DFT results

The (11-20) facet of AlGeO3 in P-31m, #162 (7.3 Å slab) was studied in r²SCAN, where its ⟨d_NN⟩ equals 1.757 Å, its slab thickness between the outermost nuclei equals 6.701 Å and its closest atom–atom distance equals 1.691 Å.
The (110) surface of RhBi4 in P4/nbm (13.3 Å film) was studied in HSE12s (remark: doubtful: it includes the strain energy of another functional's geometry), where its E_surf equals 0.45 J m-2.
NiAg4Al5 in Pm was studied in r²SCAN, where its D(E) averaged from about 0.4 eV below to about 0.4 eV above E_F equals 0.256 states/eV per atom.
Ca4Au5In in P4/mmm, #123 was studied in r²SCAN, where its volume equals 22.8 Å³/atom.
A neutral vacancy on the Ti sublattice (site 4 of 5) in Ti12AgZn3 in P4/mmm, #123 (32-site supercell) was studied in r²SCAN, where its average outward movement of the atoms coordinating the defect site equals -0.033 Å and its largest displacement of a host atom equals 0.226 Å.
Within rev-vdW-DF2, InGaS3 in Cmc21 is found to have an E_form of -0.73 eV/atom.
Within r²SCAN+rVV10, a Na dopant on a Li site in a sheet of Li2PdI6 (1-in-8 replacement) is found to have an ionization potential of 6.49 eV.
Within PBEsol, Be2SiCN4 in I-4, #82 is found to have a hole effective mass (harmonic mean over directions) of 0.665 m_0 and a mixing enthalpy with respect to I-42d BeCN2 and I-42d BeSiN2 of 71.78 meV atom⁻¹.
Within HSE06, the (0001) facet of Ir2CoAl4 in R-3m, #166 (6.6 Å slab) is found to have a work function of 4.36 eV.
SrCdH4F8 in F222, #22 was studied in LDA (remark: doubtful: it includes the strain energy of another functional's geometry), where its E_form equals -2.47 eV/atom.
Within HSE06+D3(BJ), Bi2OSF2 in Pmc21, #26 is found to have a calculated widest DOS gap near the Fermi level E_F of 3.301 eV and a calculated ε(lowest unoccupied) − ε(highest occupied) of 3.301 eV.
The (11-20) facet of Sc3GeS2 in P-3m1, #164 (5.6 Å slab) was studied in r²SCAN+SOC, where its work function equals 3.73 eV.
TiClI2 in Ama2 was studied in HSE06+D3(BJ), where its D(E) averaged from about 0.4 eV below to about 0.4 eV above E_F equals 0.030 states/eV per atom, its spin polarisation in the vicinity of the Fermi level equals 98.68 % and its largest local magnetic moment (spin contribution) equals 0.896 μ_B.
Within PBEsol, the (001) facet of ScNiAl2 in Cmcm, #63 (10.0 Å slab) is found to have an E_surf of 2.12 J m-2.
Within r²SCAN-L, the neutral Ag self-interstitial in Ag3GaBi3S8 in R-3m, #166 (30-site supercell) is found to have a D(E) averaged from about 0.4 eV below to about 0.4 eV above E_F of 0.237 states/eV per atom.
Sn substituting for In (site 2 of 3) in In3GaAl2As6 in Cm (1 in 9) was studied in PET-OMAD-S (machine-learned potential), where its ΔE_sub equals 0.37 eV.